Computed values

- Al<sub>4</sub>CuPt<sub>5</sub> (P4/mmm): PET-OMat-S (machine-learned potential) enthalpy of formation -0.85 eV per atom
- 3R beta-CuCNS: PET-OMat-S (machine-learned potential) enthalpy of formation 0.09 eV per atom
- HfSc<sub>2</sub>Ba<sub>3</sub>O<sub>9</sub> (P-3m1): rMS-RPBEl (remark: doubtful: it includes the strain energy of another functional's geometry) enthalpy of formation -2.86 eV per atom
- Sr3MoSe6 (C2/m): DFT-PBEsol enthalpy of formation -1.12 eV per atom